{"compound": "orthorhombic CdMg₁₄CuO₁₆", "space_group": "Pmmm", "method": "PET-OMat corrected by r2SCAN+U, by classical dynamics", "remark": "an upper limit", "base-10 logarithm of the oxygen tracer diffusivity D* (or its upper bound) at 1200 K and 2% vacancies on the O sublattice, by MD using a DFT-corrected machine-learning potential [cm²/s]": -8.39, "log O-ion conductivity (or upper bound) at 1200 K with 2% O vacancies [log₁₀ of S/cm]": -2.92}